Computed values

Q: What does LAK on r²SCAN geometries give for a Zn atom (bonded to 4 O; 3.84 Å from the defect) at interstitial H (charge -1; as a hydroxyl; nearest metals Ga at 2.4 Å, Zn at 2.6 Å, In at 3.0 Å, Ga at 3.1 Å and Ga at 3.5 Å) in amorphous indium gallium zinc oxide with an atomic ratio of In:Ga:Zn = 1:2:1 (remark: such values missed their lab check; a learned potential made the glass; it may ionize in a larger cell; metals trap two of the electrons, and in HSE06 such forms are almost never as stable as charge +1)?
A: The ⁶⁷Zn C_Q is -10.5 MHz.

Task: estimate the r2SCAN result for an O atom (bonded to 4 Zn; to 1 Ga and 2 Zn without the defect; 3.64 Å from the defect) at interstitial H (charge -1; as a hydroxyl; nearest metals Ga at 2.4 Å, Ga at 2.5 Å, Zn at 2.8 Å, Ga at 2.8 Å and Zn at 3.3 Å) in amorphous Ga-Zn-O with Ga:Zn = 1:2 (remark: such values missed their lab check; a learned potential made the glass; it may ionize in a larger cell; metals trap two of the electrons, and in HSE06 such forms are almost never as stable as charge +1; includes a lasting rearrangement of the glass).
Answer: ¹⁷O QCC (C_Q) 2.93 MHz and quadrupole asymmetry parameter η 0.61

Task: estimate the LAK on r²SCAN geometries result for an O atom (bonded to 2 In and 1 Ga; 3.97 Å from the defect) at interstitial H (charge -1; as H on metal; nearest metals Ga at 1.6 Å, Ga at 2.9 Å, In at 2.9 Å, In at 3.0 Å and Ga at 3.2 Å) in amorphous In-Ga-O with In:Ga = 3:1 (remark: such values missed their lab check; a learned potential made the glass; usually not the lowest form at this charge).
Answer: ¹⁷O QCC (C_Q) 4.94 MHz

Q: What does optB86b-vdW on r²SCAN geometries give for vacancy-mediated palladium diffusion in ZrC (Fm$\bar{3}$m, No. 225) (substitutional on the Zr site, paired with V_Zr) (remark: not checked against measurements)?
A: The solute–vacancy binding enthalpy at 0 K (positive when the pair is bound) is 2.66 eV.

Task: estimate the LAK ΔSCF on r²SCAN geometries result for a Mo atom (bonded to 1 H at 1.81 Å and 10 Mo at 2.61 to 3.28 Å; bonded to the added H; in the electrode's outer plane) at interstitial H (1.6 Å into the monoclinic HfO2(010) from the electrode's outer plane) in a stack of monoclinic HfO2(010) between Mo(110) electrodes with 5.6 more O per nm² (remark: atoms' shifts narrowly missed their lab check; one small model of the interface).
Answer: Mo 3d core-level shift relative to the same atom in the defect-free structure 0.08 eV

Q: What does a collision-limit estimate on CCSD(T)//PBE0-D3(BJ) give for the gas-phase reaction IrI4 → IrI3 + I (remark: not checked against measurements; a ground state's spin is unsure; the program warned about an electronic state)?
A: The upper limit of log10 k∞ (k∞ in s⁻¹) at 200 °C is -0.9, the upper limit of log10 k∞ (k∞ in s⁻¹) at 300 °C is 2.2 and the upper limit of log10 k∞ (k∞ in s⁻¹) at 400 °C is 4.4.

Q: What does r2SCAN give for an O atom (bonded to 1 Ga and 3 Zn; 2.93 Å from the defect) at an O vacancy (charge +2; the missing O was bonded to 1 In, 1 Ga and 2 Zn; nearest metals Zn at 1.9 Å, Zn at 2.2 Å, Ga at 2.4 Å, In at 2.6 Å and Zn at 3.1 Å) in amorphous indium gallium zinc oxide with an atomic ratio of In:Ga:Zn = 5:1:6 (remark: not checked against measurements; a learned potential made the glass; without the cell's charged background, about 0.2 eV higher per unit of positive charge; with the core hole its sign may differ)?
A: The initial-state contribution to the O 1s binding energy shift from the average over O atoms in the defect-free film is 0.42 eV and the defect-induced initial-state shift in the O 1s binding energy of the same atom is -0.16 eV.

Q: What does HSE06 ΔSCF on r²SCAN+rVV10 geometries give for a C atom (in C8H10O2Ru; bonded to 2 H, C and Ru; one of 2 alike) of the adsorbed product of the step Ru(dmbd)(CO)3 → Ru(dmbd)(CO)2* + CO (dmbd = 2,3-dimethylbutadiene) on hydroxylated monoclinic HfO2(-111), with 2.3 terminal OH and 2.3 bridging OH per nm² (coverage 0.76 per nm²) (remark: not checked against measurements; the product may have lower forms)?
A: The core-level C 1s binding-energy shift (relative to C bonded to 2 H, C and Ru in gaseous Ru(dmbd)(CO)3) is -1.19 eV.

Q: What does PBEsol ΔSCF on r²SCAN+rVV10 geometries give for a C atom (in C2H6ClSi; bonded to 3 H and Si; C-Si 1.83 Å) of reacted SiMe2Cl2 (split into C2H6ClSi (on O) and Cl (on Al)) on clean α-Al$_{2}$O$_{3}$(0001) (θ = 0.73 nm⁻²) (remark: its lab check passed, but had no case like this; other products may be lower)?
A: The C 1s core-level binding energy (CLBE, from the surface's pre-adsorption vacuum level, aligned to one measured peak) is 288.66 eV.

Task: estimate the r2SCAN result for the O atom (of those within 4 Å) whose 1s level changes most at an O vacancy (charge 0) in amorphous In-Ga-O with In:Ga = 1:1 (remark: such values missed their lab check; a learned potential made the glass; some sites may ionize in a larger cell; some sites aren't minima in HSE06; some sites include a lasting rearrangement of the glass).
Answer: absolute value of C_Q(¹⁷O), averaged over the 3 sites with 2 In + 2 Ga coordination 3.19 MHz, ¹⁷O quadrupole coupling constant magnitude C_Q averaged over the 3 sites where the ¹⁷O bonds to 3 In 4.24 MHz, absolute value of C_Q(¹⁷O), averaged over the 3 sites with 3 In + 1 Ga coordination 3.26 MHz and absolute value of C_Q(¹⁷O), averaged over the 5 sites with 1 In + 2 Ga coordination 5.10 MHz

Q: What does r²SCAN+rVV10 give for the reaction Zn* + 2 Cl* + 2 H(Me2amd)(g) → Zn vacancy + Zn(Me2amd)2(g) + 2 HCl(g) (Me2amd = N,N'-dimethylacetamidinate) at a top Zn atom (originally bonded to 4 Cl) on (100) face of ZnCl$_{2}$ in the δ phase (1.82 nm² surface cell) (remark: this method missed its lab check on which materials etch)?
A: The overall reaction energy, normalized per atom removed is 3.82 eV.

Task: estimate the CCSD(T)//ωB97X-D3(BJ) result for the gas-phase conversion of WOFI$_{3}$ to WOI$_{4}$ via protonolysis by HI with release of HF (remark: the same calculation in ωB97M-V missed its lab check on transition metals' reaction enthalpies).
Answer: enthalpy of reaction at 298 K 10.5 kJ mol⁻¹

Q: What does rev-vdW-DF2//r²SCAN+rVV10 give for the reaction Cu* + I* + PMe3(g) → Cu vacancy + CuI(PMe3)(g) at a top Cu atom (originally bonded to 3 I) on (110) surface of CuI (1.52 nm² surface cell) (remark: not checked against measurements; includes a rearrangement of the surface; the vacancy's form may be peculiar to r2SCAN+rVV10)?
A: The overall reaction energy, normalized per atom removed is 0.97 eV.

Task: estimate the r2SCAN result for Se on O's site in beta-Ga2O3 (C2/m) (on the O site with 3 Ga neighbours at a mean 1.91 Å, net spin 1 μB at charge +1 and 0 μB at charge 0) (remark: one charge is never the lowest (negative U); the host also self-traps holes; such energies were too low in their lab check).
Answer: vertical hole photoionization energy of the defect in charge state +1 1.63 eV

Q: What does ωB97X-D3(BJ) give for the pre-reaction complex of the gas-phase ligand exchange In(CH$_{3}$)$_{3}$ + SiCl(CH$_{3}$)$_{3}$ → In(CH$_{3}$)$_{2}$Cl + Si(CH$_{3}$)$_{4}$ (in the singlet electronic state)?
A: The d(In–C) for the bond broken by the reaction is 2.16 Å, the bond order (Mayer) of the In–C bond broken on going from reactants to products is 1.01, the d(Si–Cl) for the bond broken by the reaction is 2.11 Å, the bond order (Mayer) of the Si–Cl bond broken on going from reactants to products is 0.95, the In–Cl distance (bond formed in the reaction) is 2.86 Å and the MBO of the In–Cl bond that forms in the reaction is 0.20.

Task: estimate the HSE06 result for an O vacancy with extra NH, near the a-La$_{2}$O$_{3}$/a-SiO$_{2}$ interface (within non-crystalline La$_{2}$O$_{3}$, 1.8 Å from interface no. 1) (remark: one site in one model; the passivant doesn't stay bonded at the defect; this method missed its lab check).
Answer: isotropic hyperfine coupling constant A$_{iso}$ of the 14N nucleus with the most spin density, charge state +4 18.8 MHz

Task: estimate the r²SCAN+rVV10 result for ZrO$_{2}$:(Sc,W) in the polar Pca2₁ phase, on 6.25% and 3.12% of cation sites respectively (all stresses relaxed to zero, one SQS model Zr$_{29}$Sc$_{2}$WO$_{64}$, homogeneous (not domain-wall) switching with polar and spacer layers swapped) (remark: the band's highest image may be no saddle; another path to the same state is lower).
Answer: V‡ per cation site 36.64 Å^3 and theoretical band-gap energy (at the transition state) 3.5 eV

Task: estimate the LAK on r²SCAN geometries result for an O atom (bonded to 2 In and 2 Zn at 1.95 to 2.18 Å) in amorphous In-Zn-O with In:Zn = 1:3 (defect-free quenched configuration #7) (remark: such values missed their lab check; a learned potential made the glass).
Answer: ¹⁷O QCC (C_Q) 3.44 MHz

Q: What does PBEsol on r²SCAN geometries give for interstitial magnesium diffusion in Nb$_{2}$N (P$\bar{3}$1m, No. 162) (remark: not checked against measurements)?
A: The migration energy in the (001) plane is 1.19 eV, the E$_{m}$ (3D) is 1.51 eV and the transition-state solution energy of Mg, highest saddle, vs. elemental bulk Mg is 7.97 eV.

Task: estimate the r2SCAN result for an O atom (bonded to 2 In and 1 Ga; 2.78 Å from the defect) at an O vacancy with one H 2.3 Å away (charge -1; as H on metal; the missing O was bonded to 1 In, 1 Ga and 1 Zn; the metals nearest to the vacant site are Ga at 1.6 Å, In at 1.8 Å, Zn at 2.6 Å, Zn at 2.9 Å and Ga at 3.4 Å) in amorphous indium gallium zinc oxide with an atomic ratio of In:Ga:Zn = 2:1:1 (remark: not checked against measurements; a learned potential made the glass; metals trap two of the electrons, and in HSE06 such forms are almost never as stable as charge +1; without the cell's charged background, about 0.2 eV higher per unit of positive charge; with the core hole its sign may differ).
Answer: initial-state contribution to the O 1s binding energy shift from the average over O atoms in the defect-free film -0.20 eV and defect-induced initial-state shift in the O 1s binding energy of the same atom -0.29 eV

Task: estimate the transition-state theory on r²SCAN+rVV10 result for the etch step H(g) → H (on its neighbour O), with none of the surface's bonds parted, though O-Si is stretched to 2.3 Å (the first reaction of H• near the Si-O back bond of (*O)2(*S)SiF; S in place of one of the site's O neighbours) on α-cristobalite SiO2(101) with 4.9 single silanols per nm² (1.63 nm² cell) (remark: this method missed its lab check on barriers; another bond may react more easily; semilocal DFT tends to lower or remove radicals' barriers).
Answer: log10 of the rate per empty site in s⁻¹ for gas-phase reactant at 1 Torr crossing the barrier at 25 °C -18.8, log10 of the rate per empty site in s⁻¹ for gas-phase reactant at 1 Torr crossing the barrier at 250 °C -8.6 and log10 of the rate per empty site in s⁻¹ for gas-phase reactant at 1 Torr crossing the barrier at 600 °C -3.1

Task: estimate the r²SCAN on r²SCAN+rVV10 geometries result for a surface Co atom (bonded to 9 Co, and to F of the adsorbate; 0.2 Å above the adsorbate-free surface's top heavy atom; one of 2 alike) beside intact adsorbed HfF4 on bare (0001)-oriented cobalt surface (θ = 1.19 nm⁻²).
Answer: atoms-in-molecules (AIM) charge on Co in the ground state 0.19 e, Bader charge on Co in the core-hole state, including the charge of the hole 0.07 e, m$_{spin}$ at the Co site (ground state) 1.91 Bohr magnetons and local spin magnetic moment on Co in the core-hole state 0.58 Bohr magnetons

Task: estimate the r2SCAN result for an O atom (bonded to 1 In and 2 Ga; 2.53 Å from the defect) at interstitial H (charge -1; as H on metal; nearest metals Ga at 1.6 Å, In at 2.5 Å, In at 2.8 Å, In at 3.0 Å and Ga at 3.2 Å) in amorphous In-Ga-O with In:Ga = 2:1 (remark: not checked against measurements; a learned potential made the glass; usually not the lowest form at this charge; without the cell's charged background, about 0.2 eV higher per unit of positive charge; with the core hole its sign may differ).
Answer: initial-state contribution to the O 1s binding energy shift from the average over O atoms in the defect-free film 0.01 eV and defect-induced initial-state shift in the O 1s binding energy of the same atom -0.65 eV

Task: estimate the HSE06 result for interstitial O near the interface of amorphous Al2O3 on amorphous SiO2 (0.7 Å into the amorphous SiO2 from interface 2, bonded to 1 Al + 1 Si at charge +1, bonded to 1 Al + 1 Si at charge -2) (remark: one site in one model; the defect moves or rebonds away from this site).
Answer: total spin magnetisation in charge state +1 1 Bohr magnetons, nearest-neighbor distance of the O atom, to Si, charge state +1 1.585 Å, Q(O) from IAO analysis, charge state +1 -0.91 e and Hirshfeld spin moment of the O atom carrying the most spin, charge state +1 0.47 Bohr magnetons

Q: What does rev-vdW-DF2 give for N$_{2}$H$_{4}$* → 2 NH$_{2}$* on Cl-precovered Mo(110) (5.3 Cl/nm²) (surface cell area 1.12 nm²) (remark: not checked against measurements)?
A: The surface reaction energy ΔE, each adsorbate in its own cell is -2.28 eV.

Task: estimate the LC-ωPBE-D3(BJ)/SMD//B3LYP-D4 result for the aqueous cleavage of the Sn-O bond of Sn(OH)3-OSn(OH)2CH3 (a cluster model of a tin-oxo resist) by acid hydrolysis with H3O⁺ (3 extra explicit H2O, [etchant] = 1 M, hydrolysis pathway) (remark: this method missed its lab check; the metal has fewer neighbors than in many solids, so may react far more easily than its film; the metal may hold too few waters; ωB97M-V's barriers on metals are below measured ones; forms with a further bridge, which can be much lower, were left out).
Answer: ΔG‡ at 25 °C (maximum rise in G from the reactants or any prior minimum) 30.3 kJ mol⁻¹ and decadic logarithm of the Eyring–Polanyi rate per bond in s⁻¹ at 25 °C with etchant at 1 mol dm⁻³ 7.5

Q: What does DD-PBE0 on HSE06 geometries give for an interstitial iridium atom in beta-Si$_{3}$N$_{4}$ (charge 0, spin 1/2, about C1 symmetry, nucleus: Si with 4 N at 1.73 to 1.75 Å, 3.18 Å from the atom with the most spin)?
A: The Voronoi spin population of the atom is 0.000 electrons.

Q: What does LDA give for a parallel bilayer of MgBr2 in AbC AbC stacking (sites lettered from the bottom, anions in capitals) (remark: not checked against measurements)?
A: The van der Waals gap (distance between facing atomic planes) is 3.130 Å, the interlayer shear phonon frequency with the layers treated as rigid is 15.2 cm^-1 and the rigid-layer breathing mode frequency is 31.5 cm^-1.

Task: estimate the RPBE on r²SCAN geometries result for substitutional Au on the Ta site in amorphous TaB$_{2}$ (mean of the per-site values) (remark: not checked against measurements; a learned potential made the glass).
Answer: E$_{sub}$ (vs. bulk Au and bulk Ta) 3.24 eV

Task: estimate the r²SCAN+rVV10 result for the etch step SOCl2(g) → Cl (on 2 La) + SOCl (on 1 La and 1 O), with the surface's La-O formed (SOCl2 breaking its S-Cl bond) on bare hexagonal La2O3(0001) (1.20 nm² cell) (remark: the path starts from an adduct; the saddle covers only a later part of the step).
Answer: ZPE correction to the activation energy from the adsorbed state -0.01 eV

Task: estimate the DD-PBE0 on HSE06 geometries result for a defect pair of an interstitial hydrogen atom and substitutional lanthanum on the zirconium site in zircon-type ZrSiO$_{4}$ (charge +2, spin 1, about C1 symmetry, nucleus: Si with 4 O at 1.60 to 1.64 Å, 1.64 Å from the atom with the most spin) (remark: the defect's images may have set the spin's place; the isotropic part lacks core polarization).
Answer: isotropic hyperfine constant a(²⁹Si) 14.7 MHz and ²⁹Si anisotropic hyperfine parameter b (with A∥ = a + 2b) -0.32 MHz

Task: estimate the r²SCAN+rVV10 on rev-vdW-DF2 geometries result for an ordered monolayer of the thiol C11H24S (R-SH → RS* + H*, R = undecyl, H* on a surface anion) on bare wurtzite ZnO(10$\bar{1}$0) (remark: this kind of calculation missed its lab check).
Answer: surface coverage that minimizes the energy per molecule (out of 2.98, 3.98 and 4.47) 2.98 molecules/nm²